DFT (PBEsol) predicts that B solute at the Σ5(001) twist GB in bcc W (solute coverage 1.0 atoms/nm²) (remark: the same calculation in r2SCAN missed its lab check) has a segregation energy at the most stable site, relative to the most stable site in bulk W (negative = bound) of -4.32 eV.